compound & case & method & final-state length of the newly formed O–H bond [Å] \\
\hline
(101) face of low cristobalite (SiO2) bearing 4.9 F atoms per nm² & etch step (*O)SiF3 + H(g) → *OH + SiF3(g) (H• breaking the last Si-O back bond, from the O side; once the site has reacted with 2 HF), 1.63 nm² slab model & r²SCAN+rVV10 & 0.97 \\